Simulation summary

NaScPBr (R3m, no. 160)
functional: hybrid DFT (HSE06)
theoretical minimum direct band gap: 3.197 eV